First-principles data

formula, space group, method, Γ-point spin-phonon shift [1/cm], lowest Γ-point optical phonon frequency across both magnetic orders [1/cm]
Mn5O8, C2/m, r2SCAN, 22, 173